Simulation summary

Crystal  Space group  Case  Functional  Remark  Result
Ir2V  I41/amd, #141  (101) surface, 11.2 Å thin film  vdW-DF2  doubtful: it includes the strain energy of another functional's geometry  surface energy per unit area 2.41 J m-2
Ba2SrMg  P4/mmm  (110) surface, 18.3 Å film  SevenNet-0 (machine-learned potential)  -  surface energy per unit area 0.14 J m-2
BaCrO4  Cmcm  -  PBEsol  -  shear modulus (VRH average) 15.38 GPa; aggregate Young's modulus Y (VRH) 41.36 GPa; Poisson's ratio (Voigt–Reuss–Hill average) 0.345; longitudinal sound speed in the polycrystalline material 4.028 km/s; isotropic aggregate VS 1.959 km/s
CaMg11Pd  P-1, #2  -  r²SCAN  -  a-axis lattice constant 5.747 Å; length of lattice vector b 7.648 Å; c 7.754 Å
C2LaLiN4  P21/m, #11  -  LDA  -  calculated largest Eg near the Fermi energy 3.020 eV; calculated E_gap (HOMO-LUMO) 3.020 eV
CuNi2  I41/amd, #141  (001) surface, 10.5 Å thin film  PBEsol  -  vacuum work function 4.99 eV
hexagonal GeSb4Te7  -  substitutional magnesium impurity at the antimony site (MgSb) (site 1 of 2), on 1 of 16 sublattice sites  r²SCAN+rVV10  -  a-axis lattice constant 4.249 Å; c 24.00 Å; average bond length at the dopant site (6 nearest neighbors) 2.993 Å; per-atom volume change ΔV/V0 -1.526 %
As4In2MgSn  I-42m, #121  substitutional germanium impurity at the indium site (GeIn), on 1 of 10 sublattice sites  PBEsol  -  ΔE_sub 0.98 eV